interstitial H near the Al₂SiO₅/GaN(0001) interface (2.8 Å into the amorphous Al2SiO5 from interface 2, the N face, (000-1), of GaN against Al2SiO5, bonded to 1 O at charge +1, bonded to 1 Al at charge -1) was studied in HSE (remark: one site in one model; this method missed its lab check), where its isotropic 1H hyperfine parameter at the most spin-polarized atom in charge state 0 equals 1436.5 MHz.